CCSD(T)//ωB97X-D3(BJ) predicts that the gas-phase DI channel e⁻ + CF3NF2 → 2e⁻ + NF2CF2⁺ + F (parent molecule: pentafluoromethylamine) has a 0 K thermochemical threshold energy of 14.17 eV.

B2GP-PLYP-D3(BJ)//ωB97X-D3(BJ) predicts that the gas-phase dissociative ionization e⁻ + Co(CO)(NO)(NCMe) → Co(CO)(NCMe) + NO⁺ + 2 e⁻ (NCMe: acetonitrile) (remark: not checked against measurements; the double hybrid and the other functionals disagree; spin-contaminated) has a 0 K thermochemical threshold energy of 10.05 eV.

ωB97M-V//ωB97X-D3(BJ) gives the gas-phase reaction e + TiHF3 → TiF3 + H⁺ + 2e (remark: not checked against measurements) a 0 K thermochemical threshold energy of 15.77 eV.

B2GP-PLYP-D3(BJ)//ωB97X-D3(BJ) predicts that the gas-phase dissociative electron attachment e⁻ + Si(CH2SiMe3)Cl3 → SiCl3⁻ + CH2SiMe3 (remark: not checked against measurements) has a 0 K thermochemical threshold energy of 1.19 eV.

PBE0-D3(BJ)//ωB97X-D3(BJ) predicts that the gas-phase dissociative ionization e⁻ + TiF4(NMe3) → TiF3(NMe3) + F⁺ + 2 e⁻ (remark: not checked against measurements) has a 0 K thermochemical threshold energy of 22.70 eV.

PBE0-D3(BJ)//ωB97X-D3(BJ) gives the gas-phase dissociative ionization e⁻ + AlMe(OSiMe3) → Al(OSiMe3)⁺ + CH3 + 2 e⁻ (remark: not checked against measurements) a 0 K thermochemical threshold energy of 9.91 eV.

PBE0-D3(BJ)//ωB97X-D3(BJ) predicts that the gas-phase DI channel e⁻ + YBr2 → 2e⁻ + YBr⁺ + Br (remark: not checked against measurements) has a 0 K thermochemical threshold energy of 10.82 eV.

B2GP-PLYP-D3(BJ)//ωB97X-D3(BJ) predicts that the gas-phase dissociative electron attachment e⁻ + AlMe(OMe)2 → Al(OMe)2⁻ + CH3 (remark: not checked against measurements) has a 0 K thermochemical threshold energy of 2.14 eV.

CCSD(T)//ωB97X-D3(BJ) predicts that the gas-phase ion-pair dissociation e⁻ + SiFClBr2 → SiFClBr⁺ + Br⁻ + e⁻ (remark: not checked against measurements) has a 0 K thermochemical threshold energy of 8.71 eV.

B2GP-PLYP-D3(BJ)//ωB97X-D3(BJ) predicts that the gas-phase dissociative ionization e⁻ + P(vinyl) → P + C2H3⁺ + 2 e⁻ (remark: not checked against measurements) has a 0 K thermochemical threshold energy of 12.12 eV.

r²SCAN-D4//ωB97X-D3(BJ) gives the gas-phase dissociative ionization e⁻ + GaMe2(Me-amd) → GaMe(Me-amd) + CH3⁺ + 2 e⁻ (Me-amd: N,N'-dimethylacetamidinato) (remark: not checked against measurements) a 0 K thermochemical threshold energy of 13.19 eV.

B2GP-PLYP-D3(BJ)//ωB97X-D3(BJ) gives the gas-phase dissociative electron attachment e⁻ + BMe2(OEt) → BMe(OEt) + CH3⁻ (remark: not checked against measurements) a 0 K thermochemical threshold energy of 4.31 eV.

r²SCAN-D4//ωB97X-D3(BJ) gives the gas-phase dissociative ionization e⁻ + AlEt → Al + C2H5⁺ + 2 e⁻ (remark: not checked against measurements) a 0 K thermochemical threshold energy of 10.77 eV.

PBE0-D3(BJ)//ωB97X-D3(BJ) gives the gas-phase ion-pair dissociation e⁻ + SiFClBr2 → SiFBr2⁺ + Cl⁻ + e⁻ (remark: not checked against measurements) a 0 K thermochemical threshold energy of 9.05 eV.

CCSD(T)//ωB97X-D3(BJ) predicts that the gas-phase ion-pair dissociation e⁻ + ScF3 → ScF2⁺ + F⁻ + e⁻ (remark: not checked against measurements) has a 0 K thermochemical threshold energy of 10.61 eV.

CCSD(T)//ωB97X-D3(BJ) predicts that electron ionization of gaseous CrI with loss of a neutral iodine atom to leave Cr⁺ + 2e⁻ (remark: not checked against measurements; includes a large, rough spin-orbit shift) has a 0 K thermochemical threshold energy of 9.43 eV.

B2GP-PLYP-D3(BJ)//ωB97X-D3(BJ) predicts that the gas-phase dissociative electron attachment e⁻ + In(CH2SiMe3)Cl2 → In(CH2SiMe3)Cl + Cl⁻ (remark: not checked against measurements) has a 0 K thermochemical threshold energy of 0.35 eV.

ωB97M-V//ωB97X-D3(BJ) gives the ZrOF + F⁻ channel of DEA to gaseous ZrOF2 (remark: not checked against measurements) a 0 K thermochemical threshold energy of 3.23 eV.

r²SCAN-D4//ωB97X-D3(BJ) gives the SnH2(CF3) + H⁻ channel of DEA to gaseous SnH3(CF3) (remark: not checked against measurements) a 0 K thermochemical threshold energy of 2.42 eV.

PBE0-D3(BJ)//ωB97X-D3(BJ) gives electron-impact polar dissociation of BaH gas to H⁻ + Ba⁺ (remark: not checked against measurements) a 0 K thermochemical threshold energy of 6.67 eV.

PBE0-D3(BJ)//ωB97X-D3(BJ) predicts that the polar dissociation of an isolated Ga(SiCl3)Cl2 molecule to GaCl2⁻ and SiCl3⁺ by electron impact (remark: not checked against measurements) has a 0 K thermochemical threshold energy of 7.73 eV.

ωB97M-V//ωB97X-D3(BJ) predicts that the gas-phase dissociative ionization e⁻ + WF6(SMe2) → WF5(SMe2)⁺ + F + 2 e⁻ (remark: not checked against measurements) has a 0 K thermochemical threshold energy of 11.83 eV.

B2GP-PLYP-D3(BJ)//ωB97X-D3(BJ) gives the gas-phase ion-pair formation e⁻ + GeHEt2 → GeEt2⁺ + H⁻ + e⁻ (remark: not checked against measurements) a 0 K thermochemical threshold energy of 9.30 eV.

B2GP-PLYP-D3(BJ)//ωB97X-D3(BJ) predicts that the gas-phase ion-pair formation e⁻ + SiBr(OMe) → SiBr⁺ + OCH3⁻ + e⁻ (remark: not checked against measurements) has a 0 K thermochemical threshold energy of 10.48 eV.

B2GP-PLYP-D3(BJ)//ωB97X-D3(BJ) predicts that the gas-phase dissociative electron attachment e⁻ + SiMeCl2 → SiCl2 + CH3⁻ (remark: not checked against measurements) has a 0 K thermochemical threshold energy of 2.08 eV.

r²SCAN-D4//ωB97X-D3(BJ) gives dissociative electron ionisation of an isolated B(NH2)3 molecule into B(NH2)2⁺, neutral NH2 and 2 outgoing electrons (remark: not checked against measurements) a 0 K thermochemical threshold energy of 10.96 eV.

r²SCAN-D4//ωB97X-D3(BJ) gives the gas-phase dissociative electron attachment e⁻ + Si(NMe2)4 → Si(NMe2)3 + NMe2⁻ (remark: not checked against measurements) a 0 K thermochemical threshold energy of 3.40 eV.

ωB97M-V//ωB97X-D3(BJ) gives the gas-phase ion-pair formation e⁻ + HiPr-fmd → (CH3)2CHNCHNH⁻ + iPr⁺ + e⁻ (parent molecule: N,N'-diisopropylformamidine) (remark: not checked against measurements) a 0 K thermochemical threshold energy of 8.77 eV.

CCSD(T)//ωB97X-D3(BJ) predicts that the gas-phase dissociative ionization e⁻ + SnH3Et → SnH2Et⁺ + H + 2 e⁻ (remark: not checked against measurements) has a 0 K thermochemical threshold energy of 10.25 eV.

CCSD(T)//ωB97X-D3(BJ) predicts that the gas-phase dissociative ionization e⁻ + IrMeCl → IrMe⁺ + Cl + 2 e⁻ (remark: not checked against measurements; a ground state's spin is unsure) has a 0 K thermochemical threshold energy of 11.60 eV.

B2GP-PLYP-D3(BJ)//ωB97X-D3(BJ) gives the gas-phase dissociative ionization e⁻ + ZrCl4(py) → ZrCl3(py)⁺ + Cl + 2 e⁻ (py: pyridine) (remark: not checked against measurements) a 0 K thermochemical threshold energy of 10.34 eV.

r²SCAN-D4//ωB97X-D3(BJ) predicts that electron-attachment-induced fragmentation of gaseous Ga(CF3) into CF3⁻ and a neutral gallium atom (remark: not checked against measurements) has a 0 K thermochemical threshold energy of 1.08 eV.